DFT results

Calculations on Sn3SbO4F3 (R3) with DFT-PBEsol yield a C13 of 7.28 GPa, a C33 of 94.09 GPa, a C44 of 5.51 GPa, a Poisson's ratio νH in the Hill approximation of 0.319, a longitudinal wave speed cL in a polycrystal of 2.236 km s⁻¹ and a transverse elastic wave velocity in the polycrystal of 1.152 km s⁻¹.

With DFT-PBEsol, we obtain for MgAg2SiS4 (P-42m) a C13 of 58.21 GPa, a C33 of 84.99 GPa, a C44 of 25.62 GPa, a Poisson's ratio νH in the Hill approximation of 0.374, a longitudinal wave speed cL in a polycrystal of 4.862 km s⁻¹ and a transverse elastic wave velocity in the polycrystal of 2.181 km s⁻¹.

Calculations on Sr2HgI4 (R-3m) with rVV10 yield a C13 of 9.30 GPa, a C33 of 16.11 GPa, a C44 of 6.88 GPa and a Poisson's ratio νH in the Hill approximation of 0.296.

With DFT-PBEsol, we obtain for CsTl2I3 (P-3m1) a C13 of 13.56 GPa, a C33 of 19.12 GPa, a C44 of 12.37 GPa, a Poisson's ratio νH in the Hill approximation of 0.322, a longitudinal wave speed cL in a polycrystal of 2.029 km s⁻¹ and a transverse elastic wave velocity in the polycrystal of 1.039 km s⁻¹.

Calculations on Fe2Ni2Ga (R-3m) with DFT-PBEsol yield a C13 of 96.83 GPa, a C33 of 351.4 GPa, a C44 of 53.77 GPa, a maximum atom-resolved spin moment of 2.452 μ_B, a Poisson's ratio νH in the Hill approximation of 0.384 and a longitudinal wave speed cL in a polycrystal of 5.403 km s⁻¹.

Calculations on In4GaP5 (I-4) with DFT-PBEsol yield a C13 of 54.32 GPa, a C33 of 101.4 GPa, a C44 of 46.92 GPa, a Poisson's ratio νH in the Hill approximation of 0.283, an empirically estimated Vickers hardness of 5.358 GPa and a longitudinal wave speed cL in a polycrystal of 5.001 km s⁻¹.

Calculations on ordered W0.5Mo0.5SSe (P-6m2) with HSE06+D3(BJ) yield a C13 of 14.57 GPa, a C33 of 87.77 GPa, a C44 of 31.07 GPa and a Poisson's ratio νH in the Hill approximation of 0.190.

With DFT-PBEsol, we obtain for KNa2Cu3P2 (R-3m) a C13 of 24.90 GPa, a C33 of 64.07 GPa, a C44 of 29.87 GPa, a Poisson's ratio νH in the Hill approximation of 0.239, a longitudinal wave speed cL in a polycrystal of 4.399 km s⁻¹ and a transverse elastic wave velocity in the polycrystal of 2.575 km s⁻¹.

With DFT-PBEsol, we obtain for YInCu (I4mm) a C13 of 59.24 GPa, a C33 of 127.0 GPa, a C44 of 45.88 GPa, a direction-averaged Drude plasma frequency of 5.033 eV, an ab-plane unscreened plasma frequency of 5.337 eV and a c-axis Drude plasma frequency of 4.362 eV.

Calculations on LiScSeTe (R3m) with DFT-PBEsol yield a C13 of 23.96 GPa, a C33 of 66.78 GPa, a C44 of 23.72 GPa, a Poisson's ratio νH in the Hill approximation of 0.237, a longitudinal wave speed cL in a polycrystal of 4.128 km s⁻¹ and a transverse elastic wave velocity in the polycrystal of 2.424 km s⁻¹.

Calculations on V3Mn (P4/mmm) with DFT-HSE06 yield a C13 of 142.9 GPa, a C33 of 355.9 GPa, a C44 of 73.67 GPa, a Poisson's ratio νH in the Hill approximation of 0.330, a longitudinal wave speed cL in a polycrystal of 7.080 km s⁻¹ and a transverse elastic wave velocity in the polycrystal of 3.570 km s⁻¹.

With DFT-HSE06, we obtain for FePtNi2 (P4/mmm) a C13 of 127.3 GPa, a C33 of 103.3 GPa, a C44 of 114.1 GPa, a maximum atom-resolved spin moment of 3.623 μ_B, a Poisson's ratio νH in the Hill approximation of 0.287 and a longitudinal wave speed cL in a polycrystal of 4.288 km s⁻¹.

Calculations on RbYIn2I6 (R3) with DFT-r2SCAN yield a C13 of 9.02 GPa, a C33 of 10.87 GPa, a C44 of 4.60 GPa, a Poisson's ratio νH in the Hill approximation of 0.421, a longitudinal wave speed cL in a polycrystal of 1.814 km s⁻¹ and a transverse elastic wave velocity in the polycrystal of 0.671 km s⁻¹.

Calculations on ordered Mg0.2Zn0.8Te0.8S0.2 (I-4) with DFT-PBEsol yield a C13 of 41.52 GPa, a C33 of 70.56 GPa, a C44 of 29.20 GPa, a Poisson's ratio νH in the Hill approximation of 0.312, a longitudinal wave speed cL in a polycrystal of 3.954 km s⁻¹ and a transverse elastic wave velocity in the polycrystal of 2.066 km s⁻¹.

Calculations on VGe2 (I4/mmm) with DFT-r2SCAN yield a C13 of 75.66 GPa, a C33 of 298.3 GPa, a C44 of 151.5 GPa, a Poisson's ratio νH in the Hill approximation of 0.187, a longitudinal wave speed cL in a polycrystal of 6.311 km s⁻¹ and a transverse elastic wave velocity in the polycrystal of 3.914 km s⁻¹.

Calculations on KLi4NBr2 (R-3m) with DFT-PBEsol yield a C13 of 16.54 GPa, a C33 of 64.99 GPa, a C44 of 22.88 GPa, a Poisson's ratio νH in the Hill approximation of 0.265, a longitudinal wave speed cL in a polycrystal of 4.375 km s⁻¹ and a transverse elastic wave velocity in the polycrystal of 2.475 km s⁻¹.